Within DFT (r2SCAN), a Sb(Nb) center (3-fold site) in ordered NbWS3.5Te0.5 [P3m1, #156] (25% Sb doping) is found to have a density of states within about 0.4 eV of the Fermi energy of 0.366 states/eV per atom.
BaTeSe2 [P4mm] was studied in DFT (PBEsol) (remark: doubtful: the k-mesh, or the interpolation on it, may be too coarse), where its density of states within about 0.4 eV of the Fermi energy equals 0.133 states/eV per atom.
Within r2SCAN+SOC, a neutral Zr(Pd) center in Zr2PtPdCu2In2 [P-4m2, #115] (32 atoms/cell) is found to have a density of states within about 0.4 eV of the Fermi energy of 0.518 states/eV per atom.
Within optPBE-vdW, a neutral Nb(Ga) center in Nb3Ru4Ga [R-3m, #166] (32 atoms/cell) is found to have a density of states within about 0.4 eV of the Fermi energy of 0.837 states/eV per atom.
Mo substituting for W in V3W [P4/mmm] (1 in 8) was studied in r2SCAN+SOC, where its density of states within about 0.4 eV of the Fermi energy equals 1.302 states/eV per atom.
Ti4O5 [I4/m, #87] was studied in HSE12s, where its density of states within about 0.4 eV of the Fermi energy equals 0.252 states/eV per atom.
A W(Nb) center in Zr4NbC5 [I4/mmm, #139] (substitution level 1/5) was studied in DFT (r2SCAN), where its density of states within about 0.4 eV of the Fermi energy equals 0.223 states/eV per atom.
A neutral Pd(Sn) center (8-fold site) in BaPdSn3 [I4mm, #107] (25 atoms/cell) was studied in DFT (PBEsol), where its density of states within about 0.4 eV of the Fermi energy equals 0.406 states/eV per atom.